## monoclinic Cd<sub>6</sub>Na<sub>12</sub>Te<sub>11</sub> (space group Cm)
r2SCAN+rVV10 results
magnetization M: 0.00 μB per atom

## rhombohedral Ta<sub>2</sub>CCl(0001) surface (space group R-3m)
DFT (r2SCAN) results
workfunction: 3.64 eV

## orthorhombic HfCuKTe<sub>2</sub>S (space group Cmcm)
r2SCAN+rVV10 results
volume: 25.5 Å^3/atom

## SeO2 (space group P42/mbc)
hybrid DFT (HSE06) results
computed band-gap energy: 5.06 eV

## orthorhombic AlNaSe<sub>2</sub> (space group Pna2<sub>1</sub>)
DFT (r2SCAN) results
magnetization M: 0.00 μB per atom

## Cs2AgScF6 (space group Fm-3m), (110) surface, against: InP
HSE06, as a correction to r2SCAN+rVV10 results
remark: about 1.6 eV less on a face of like energy
IP (HSE06): 7.40 eV
HSE06 electron affinity: 1.67 eV

## monoclinic V<sub>6</sub>Sc<sub>4</sub>C<sub>9</sub> (space group P2/m), He<sub>i</sub> defect
DFT (r2SCAN) results
binding energy (BE) of one additional He atom: -2.10 eV
V(host + one He atom) − V(host): 3.6 Å³
net cell magnetic moment change ΔM for one added He atom: 0.00 Bohr magnetons

## orthorhombic Mg<sub>2</sub>Y (space group Cmcm)
DFT (r2SCAN) results
remark: the magnetic order is undecided
magnetization M: 0.07 μB per atom